trigonal V2ScYO6 (#164) (↑↓↑↓ spin stacking of (0001) planes) was studied in r²SCAN (remark: doubtful: it includes the strain energy of another functional's geometry), where its total energy referenced to the ferromagnetically initialised calculation equals 1.49 meV per V atom.